First-principles data

## ordered In$_{0.6}$Al$_{0.4}$Sb (#119), (100) facet, 6.8 Å film
r²SCAN results
surface formation energy: 0.54 J m-2